First-principles data

Sr₂Pt₃Zn₄Ga [P-4m2, no. 115] | r2SCAN | colour CIELAB (L*): 83 | colour CIELAB (a*): 0.00 | colour CIELAB (b*): 9 | colour CIELAB (C*): 9
TiTa₂Pt [P4₂/mmc, no. 131] | r2SCAN | colour CIELAB (L*): 85 | colour CIELAB (a*): -1 | colour CIELAB (b*): 2 | colour CIELAB (C*): 2
HfZnGa [P6₃/mmc, no. 194] | r2SCAN | colour CIELAB (L*): 75 | colour CIELAB (a*): 0.00 | colour CIELAB (b*): 4 | colour CIELAB (C*): 4
LaPd₂PtSi [I4mm, no. 107] | r2SCAN | colour CIELAB (L*): 76 | colour CIELAB (a*): 1 | colour CIELAB (b*): 3 | colour CIELAB (C*): 3
Cu₄Au₄Zn [I4/mmm, no. 139] | r2SCAN | colour CIELAB (L*): 85 | colour CIELAB (a*): 5 | colour CIELAB (b*): 15 | colour CIELAB (C*): 16
Sc₄HfN₄ [I4/m, no. 87] | r2SCAN | colour CIELAB (L*): 64 | colour CIELAB (a*): 11 | colour CIELAB (b*): 19 | colour CIELAB (C*): 22
Hf3GaC [Cmcm] | r2SCAN | colour CIELAB (L*): 73 | colour CIELAB (a*): -1 | colour CIELAB (b*): 6 | colour CIELAB (C*): 6
PrMgRh [Pnma, no. 62] | r2SCAN | colour CIELAB (L*): 80 | colour CIELAB (a*): -1 | colour CIELAB (b*): -1 | colour CIELAB (C*): 1
Mg₂Au [Pnma, no. 62] | r2SCAN | colour CIELAB (L*): 91 | colour CIELAB (a*): -1 | colour CIELAB (b*): 4 | colour CIELAB (C*): 4
Ta₂RuPd [P4/mmm, no. 123] | r2SCAN | colour CIELAB (L*): 81 | colour CIELAB (a*): -2 | colour CIELAB (b*): 2 | colour CIELAB (C*): 2
Nd₂NiB₁₀ [Pbam, no. 55] | r2SCAN | colour CIELAB (L*): 70 | colour CIELAB (a*): 1 | colour CIELAB (b*): 6 | colour CIELAB (C*): 6
Ti₄CuO₂ [Cmcm, no. 63] | r2SCAN | colour CIELAB (L*): 79 | colour CIELAB (a*): -1 | colour CIELAB (b*): 1 | colour CIELAB (C*): 1
Hf₅Bi [Cmmm, no. 65] | r2SCAN | colour CIELAB (L*): 76 | colour CIELAB (a*): 3 | colour CIELAB (b*): 1 | colour CIELAB (C*): 3
TiCu2Zn3 [P4/mmm] | r2SCAN | colour CIELAB (L*): 77 | colour CIELAB (a*): 3 | colour CIELAB (b*): 6 | colour CIELAB (C*): 7
Ca2Ge3 [Cmcm] | r2SCAN | colour CIELAB (L*): 71 | colour CIELAB (a*): 1 | colour CIELAB (b*): 2 | colour CIELAB (C*): 2
BiMg₂IrO₈ [Cmmm, no. 65] | r2SCAN | colour CIELAB (L*): 67 | colour CIELAB (a*): 3 | colour CIELAB (b*): 20 | colour CIELAB (C*): 21
Na₂Ag₃Zn [R-3m, no. 166] | r2SCAN | colour CIELAB (L*): 93 | colour CIELAB (a*): 0.00 | colour CIELAB (b*): 1 | colour CIELAB (C*): 1
Ag₆InGa [R-3, no. 148] | r2SCAN | colour CIELAB (L*): 89 | colour CIELAB (a*): 1 | colour CIELAB (b*): 4 | colour CIELAB (C*): 4
VRu2Rh8 [C2/m] | r2SCAN | colour CIELAB (L*): 91 | colour CIELAB (a*): 0.00 | colour CIELAB (b*): 1 | colour CIELAB (C*): 1
Mg₂Au₅Ga [Pbam, no. 55] | r2SCAN | colour CIELAB (L*): 91 | colour CIELAB (a*): 0.00 | colour CIELAB (b*): 2 | colour CIELAB (C*): 2
Zr₃Ir₂Pd [Cmmm, no. 65] | r2SCAN | colour CIELAB (L*): 76 | colour CIELAB (a*): 6 | colour CIELAB (b*): 14 | colour CIELAB (C*): 15
Ca3Mg2Rh [C2/c] | r2SCAN | colour CIELAB (L*): 81 | colour CIELAB (a*): -1 | colour CIELAB (b*): 2 | colour CIELAB (C*): 2
ZrTa4Ir5 [P4/mmm] | r2SCAN | colour CIELAB (L*): 76 | colour CIELAB (a*): -3 | colour CIELAB (b*): -5 | colour CIELAB (C*): 5
Ca2Cu3Si [Cm] | r2SCAN | colour CIELAB (L*): 80 | colour CIELAB (a*): 0.00 | colour CIELAB (b*): 2 | colour CIELAB (C*): 2